Computed values

* Ta<sub>2</sub>O<sub>5</sub> in Pmmn, orthorhombic, point defect Zr<sub>Ta</sub>, 25% Zr doping: TASK (remark: doubtful) net spin moment of the cell 0.240 μB, largest spin moment on one atom 0.247 μB
* fluorite PuO<sub>2</sub>, point defect N<sub>O</sub>, sublattice concentration 1/16: TM net spin moment of the cell 31 μB, largest spin moment on one atom 4.089 μB
* CdZn<sub>2</sub>Se<sub>3</sub> (010) surface in Cc, monoclinic, film thickness 6.1 Å: PBEsol ionization energy 5.6 eV
* FrCuF<sub>3</sub> in I4/mcm, tetragonal: PBEsol (remark: without LO-TO splitting) highest zone-center phonon frequency 541 cm-1
* Tl<sub>2</sub>PdHgCl<sub>6</sub> (100) surface in C2/m, monoclinic, film thickness 10.3 Å: LDA ionization energy 6.1 eV
* MgY<sub>2</sub> (001) surface in Cmcm, orthorhombic, film thickness 5.4 Å: HSE06 computed band gap 0.0 eV
* MgAu<sub>8</sub>Ga<sub>2</sub> in P-1, triclinic: HSE06 (remark: doubtful) density of states within about 0.4 eV of the Fermi level 0.206 states/eV per atom
* K<sub>2</sub>PtH<sub>4</sub> (100) surface in P4<sub>2</sub>/mnm, tetragonal, film thickness 5.6 Å: r²SCAN electron affinity 1.3 eV
* Ti<sub>2</sub>Si<sub>3</sub> in Fmmm, orthorhombic, point defect As<sub>Si</sub> (site 1 of 2), sublattice concentration 1/18: BEEF-vdW substitution energy 0.2 eV
* Au<sub>2</sub>SnSb<sub>2</sub> in R-3m, rhombohedral, neutral point defect Vac<sub>Sn</sub>, supercell of 35 atoms: r²SCAN mean outward shift of the defect site's first shell of neighbours -0.679 Å, largest shift of a host atom 0.680 Å
* SiO2, (10-11) film, about 14 Å thick, with Se for the outermost O: PBEsol electron affinity 4.7 eV
* Mg2Zn4Se4STe in Cm: r²SCAN density 4.482 g/cm³, mean distance to the nearest neighbour 2.466 Å, lattice constant a 21.30 Å, lattice constant b 4.092 Å, lattice constant c 7.082 Å, β of the conventional cell 109.4 °
* Ba<sub>5</sub>TaN<sub>4</sub>F<sub>2</sub> in Cm, monoclinic, point defect S<sub>N</sub> (4-fold site), sublattice concentration 1/12: r²SCAN (remark: doubtful) substitution energy -0.5 eV
* Rb<sub>2</sub>CdZn<sub>2</sub>S<sub>4</sub> (010) surface in C2/m, monoclinic, film thickness 3.9 Å: HSE06 computed band gap 3.6 eV
* Rb<sub>2</sub>AsOF<sub>5</sub> in I4mm, tetragonal: SevenNet-0 (machine-learned potential) shear modulus (Hill average) 7.31 GPa, Young's modulus (Hill average) 18.89 GPa, elastic constant C11 24.73 GPa, elastic constant C12 9.67 GPa, elastic constant C13 10.52 GPa, elastic constant C33 24.97 GPa
* TiS<sub>3</sub> in Cmcm, orthorhombic, atomically thin sheet, number of layers: 1: HISS mean electron effective mass 0.54 m_e
* Cd<sub>3</sub>HgS<sub>2</sub>Se<sub>2</sub> in R3m, rhombohedral, point defect In<sub>Hg</sub>, sublattice concentration 1/4: r²SCAN lattice constant a 4.275 Å, lattice constant c 41.69 Å, mean distance from the doped site to its 4 nearest neighbours 2.531 Å, change in volume per atom 0.937 %
* BaTeO4 in P21/c, (001) surface, 20.3 Å film: LAK electron affinity 2.4 eV
* Sr<sub>2</sub>CN<sub>2</sub>F<sub>2</sub> in P-3m1, trigonal, point defect O<sub>F</sub>, sublattice concentration 1/8: HLE17 net spin moment of the cell 1.017 μB, largest spin moment on one atom 0.224 μB
* Mg<sub>14</sub>GaSn in P-6m2, hexagonal, neutral point defect Ga<sub>Mg</sub> (next to 12 Mg), 32-atom cell, μ<sub>i</sub> = μ<sub>i</sub>(pure element): LDA (remark: doubtful: it includes the strain energy of another functional's geometry) formation energy -0.3 eV
* PbCd<sub>2</sub>ZnSe<sub>4</sub> (010) surface in Cm, monoclinic, film thickness 4.2 Å: HSEsol computed smallest direct gap 3.190 eV
* LuAgTe<sub>2</sub> in P-3m1, trigonal: PET-OMAD-S (machine-learned potential) formation energy -0.7 eV/atom
* CrFe<sub>2</sub>AlB<sub>4</sub> in Pmmm, orthorhombic, point defect Ge<sub>Al</sub>, sublattice concentration 1/4: HSE12s density of states within about 0.4 eV of the Fermi level 0.207 states/eV per atom, spin polarisation near the Fermi level 1.57 %, net spin moment of the cell 26.87 μB, largest spin moment on one atom 2.547 μB
* EuLaI<sub>4</sub> in C2/c, monoclinic, point defect Sr<sub>Eu</sub>, sublattice concentration 1/4: r²SCAN substitution energy -0.2 eV
* ScInO in R-3m: r2SCAN+D3(BJ) volume 17 Å³/atom
* CeNi<sub>9</sub>Si<sub>2</sub> in I4<sub>1</sub>/amd, tetragonal, point defect Pt<sub>Ni</sub> (12-fold site), sublattice concentration 1/18: r²SCAN substitution energy -0.6 eV
* KC<sub>2</sub>N<sub>5</sub>H<sub>4</sub>O<sub>6</sub> in P1, triclinic, atomically thin sheet, 2 ML: SCAN+rVV10 (remark: doubtful) ionization energy 5.8 eV
* CaRuAsF in P4/nmm, (100) surface, 6.0 Å film: r²SCAN density of states within about 0.2 eV of the Fermi level 0.483 states/eV per atom
* Ti<sub>4</sub>CuAg<sub>11</sub> in Pm-3m, cubic: r²SCAN volume 17 Å³/atom
* GaAl<sub>3</sub>P<sub>2</sub>Sb<sub>2</sub> in Cm, monoclinic, point defect Se<sub>P</sub> (next to 2 Al and 2 Ga), sublattice concentration 1/12: PBEsol+D3 (remark: doubtful: it includes the strain energy of another functional's geometry) substitution energy 0.1 eV
* Mg<sub>2</sub>AuAg (110) surface in Fm-3m, cubic, film thickness 13.8 Å: r2SCAN+SOC (remark: doubtful: it includes the strain energy of another functional's geometry) surface energy 1.0 J/m2
* Pd<sub>6</sub>Ga<sub>6</sub>Al<sub>2</sub>Cd in R-3, rhombohedral: MACE-MPA-0 (machine-learned potential) shear modulus (Hill average) 33.92 GPa, Young's modulus (Hill average) 91.50 GPa, highest zone-centre vibration of the computed cell 276.2 cm⁻¹, energy of mixing from Pd2Ga2Al and Pd2Ga2Cd in the P-3m1 structure -0.181 meV/atom, Poisson's ratio (Hill average) 0.349, longitudinal speed of sound in a polycrystal 4.292 km/s